Computed values

| Compound | Symmetry | System | Method | Remark | Result |
|---|---|---|---|---|---|
| Rb2HCl | No. 123 | - | rVV10 | - | mh* (harmonic average over directions) 1.469 m_0; isotropic shear modulus μ (Hill approximation) 8.94 GPa; E_Hill 22.83 GPa; elastic constant C11 28.48 GPa; elastic constant C12 17.96 GPa |
| LaLiCdAs2 | No. 156 | - | DFT-PBEsol | - | mh* (harmonic average over directions) 0.230 m_0 |
| MgZnC | P-43m | - | DFT-PBEsol | - | mh* (harmonic average over directions) 0.498 m_0; median energy of optical transitions 4.304 eV; energy relative to the F-43m ordering 67.71 meV atom⁻¹ |
| zinc gallate spinel | - | +1% biaxial strain in the (001) plane | DFT-HSE06 | doubtful | mh* (harmonic average over directions) 1.494 m_0 |
| Ba2BiSb3Se8 | Cm | - | MS-PBEl | - | mh* (harmonic average over directions) 0.586 m_0 |
| In2Ga3P4Sb | No. 8 | - | DFT-PBEsol | - | mh* (harmonic average over directions) 0.121 m_0 |
| Rb2ZnSnTe4 | I-42m | - | DFT-PBEsol | - | mh* (harmonic average over directions) 0.651 m_0; isotropic shear modulus μ (Hill approximation) 10.16 GPa; E_Hill 25.85 GPa; elastic constant C11 32.30 GPa; elastic constant C12 12.27 GPa |
| SrLaAgSe3 | C2/m | - | DFT-r2SCAN | - | mh* (harmonic average over directions) 0.434 m_0 |
| Be3Cd3SeTe5 | No. 156 | - | DFT (LDA) | - | mh* (harmonic average over directions) 0.297 m_0 |
| NbF5 | P4/n | at 6 GPa | vdW-DF | doubtful | mh* (harmonic average over directions) 5.759 m_0 |
| C2H7NS | No. 9 | at 1.5 GPa | rVV10 | - | mh* (harmonic average over directions) 1.170 m_0 |
| ordered In0.75Ga0.25S | No. 8 | - | r2SCAN+D3(BJ) | - | mh* (harmonic average over directions) 0.364 m_0 |
| LaInTeSe | No. 160 | - | PBEsol+SOC | - | mh* (harmonic average over directions) 0.227 m_0 |
| CdZn5S6 | R3 | +1.5% uniaxial strain along [11-20] | SOGGA | - | mh* (harmonic average over directions) 0.420 m_0 |
| AuNCO | No. 63 | at 8 GPa | GLLB-SC | doubtful | mh* (harmonic average over directions) 0.534 m_0 |
| B3 beryllium sulfide | - | -0.75% biaxial strain in the (111) plane | optPBE-vdW | - | mh* (harmonic average over directions) 0.490 m_0; E_strained − E_unstrained 1.225 meV atom⁻¹; average in-plane normal stress (+ tensile, − compressive) -1.740 GPa |
| Sb2SeS2 | - | ultrathin sheet, +1.5% biaxial strain in its plane | DFT-r2SCAN | - | mh* (harmonic average over directions) 0.808 m_0; E_strained − E_unstrained 1.888 meV atom⁻¹; avg. in-plane σ2D (tension > 0) 0.493 N/m |
| C7H10O5 | P21 | at 1.5 GPa | DFT (LDA) | doubtful | mh* (harmonic average over directions) 6.155 m_0 |
| scandium niobate (ScNbO4) | No. 115 | on the lattice of YNbO4 | MGGAC | doubtful | mh* (harmonic average over directions) 1.796 m_0 |
| C24H16 | No. 4 | - | DFT (LDA) | doubtful | mh* (harmonic average over directions) 3.581 m_0 |
| HfSSe | C2/m | at 6 GPa | mBEEF | - | mh* (harmonic average over directions) 0.389 m_0 |
| Y2ScInN4 | No. 119 | - | AM05 | - | mh* (harmonic average over directions) 0.420 m_0; median energy of optical transitions 4.246 eV |
| Li8SnGeO8 | No. 38 | - | DFT-PBEsol | - | mh* (harmonic average over directions) 1.498 m_0; median energy of optical transitions 9.077 eV |
| K3Na2AuO2Te | No. 115 | - | DFT (LDA) | - | mh* (harmonic average over directions) 1.116 m_0 |
| SrCaBeP2 | Cmc21 | - | DFT-r2SCAN | - | mh* (harmonic average over directions) 0.422 m_0 |
| BaB2PbO6 | R-3 | - | N12 | - | mh* (harmonic average over directions) 3.110 m_0 |
| CuCaAlSe3 | No. 8 | - | SG4 | doubtful | mh* (harmonic average over directions) 0.732 m_0 |
| BaSrGa2F10 | No. 5 | - | DFT-r2SCAN | doubtful | mh* (harmonic average over directions) 8.375 m_0 |
| Cu2SiSe3 | No. 14 | -1.5% biaxial strain in the (001) plane | DFT-r2SCAN | - | mh* (harmonic average over directions) 1.031 m_0 |
| CsSrBi | No. 129 | at 1 GPa | DFT-r2SCAN | doubtful | mh* (harmonic average over directions) 1.024 m_0 |
| zinc-blende magnesium selenide | - | +1.12% shear strain between [001] and [110] | WC | - | mh* (harmonic average over directions) 0.491 m_0 |
| Sr3Pb5O8 | No. 107 | on the lattice of Ba3Pb5O8 | TASK | - | mh* (harmonic average over directions) 2.564 m_0 |